When RbCuZrSe3 (space group Cmcm) is calculated with rev-vdW-DF2, the enthalpy of formation is -1.16 eV per atom.